First-principles data

At the r²SCAN+rVV10 level, a surface O atom (bonded to Si, and to Si of the adsorbate; level with the adsorbate-free surface's top heavy atom) beside the adsorbed product of the step O-SiMe2(NMe2)* + H → O-SiMe2(NMeCH2)* + H2 (earlier: SiMe2(NMe2)2 binds at O-H and loses NMe2 as HNMe2) on α-cristobalite SiO2(101) with 4.9 single silanols per nm² (coverage 0.61 per nm²) (remark: the product may have lower forms) shows a length of the O–Si bond of 1.61 angstrom and a distance from surface O to the bonded Si atom of the adsorbate of 1.64 angstrom.